Calculated properties

monoclinic Mg8NiCu2 in #12 / DFT (r2SCAN) / mean Bader basin volume (Mg) 8.0 Å³ / mean Bader basin volume (Ni) 49.1 Å³ / mean Bader basin volume (Cu) 43.4 Å³
MoIr5 in Cmmm / DFT (r2SCAN) / mean Bader basin volume (Mo) 11.3 Å³ / mean Bader basin volume (Ir) 15.0 Å³
tetragonal EuIn in #123 / DFT (r2SCAN) / mean Bader basin volume (Eu) 23.1 Å³ / mean Bader basin volume (In) 38.0 Å³
La2RhAuGa in P21/m / DFT (r2SCAN) / mean Bader basin volume (La) 23.2 Å³ / mean Bader basin volume (Rh) 24.1 Å³ / mean Bader basin volume (Au) 31.3 Å³ / mean Bader basin volume (Ga) 18.6 Å³
orthorhombic SrGa4O7 in #31 / DFT (r2SCAN) / mean Bader basin volume (Sr) 20.7 Å³ / mean Bader basin volume (Ga) 8.8 Å³ / mean Bader basin volume (O) 16.2 Å³
tetragonal Y2FeNi3P4 in #115 / DFT (r2SCAN) / mean Bader basin volume (Y) 14.0 Å³ / mean Bader basin volume (Fe) 11.9 Å³ / mean Bader basin volume (Ni) 12.0 Å³ / mean Bader basin volume (P) 16.8 Å³
triclinic C17H17NO5 in #2 / r2SCAN+rVV10 / mean Bader basin volume (C) 9.3 Å³ / mean Bader basin volume (H) 6.4 Å³ / mean Bader basin volume (O) 16.5 Å³ / mean Bader basin volume (N) 10.5 Å³
trigonal SrYInBr6 in #163 / r2SCAN+rVV10 / mean Bader basin volume (Sr) 19.6 Å³ / mean Bader basin volume (Y) 14.8 Å³ / mean Bader basin volume (In) 32.1 Å³ / mean Bader basin volume (Br) 42.9 Å³
trigonal NaZnRhF6 in #163 / DFT (r2SCAN) / mean Bader basin volume (Na) 8.3 Å³ / mean Bader basin volume (Zn) 8.8 Å³ / mean Bader basin volume (Rh) 12.1 Å³ / mean Bader basin volume (F) 14.5 Å³
trigonal AgGaMo2O8 in #164 / DFT (r2SCAN) / mean Bader basin volume (Ag) 18.4 Å³ / mean Bader basin volume (Ga) 6.7 Å³ / mean Bader basin volume (Mo) 11.0 Å³ / mean Bader basin volume (O) 15.8 Å³
tetragonal YCu8Al4 in #139 / DFT (r2SCAN) / mean Bader basin volume (Y) 14.7 Å³ / mean Bader basin volume (Cu) 16.3 Å³ / mean Bader basin volume (Al) 9.0 Å³
tetragonal RbRhAs in #129 / r2SCAN+rVV10 / mean Bader basin volume (Rb) 43.6 Å³ / mean Bader basin volume (Rh) 18.4 Å³ / mean Bader basin volume (As) 26.8 Å³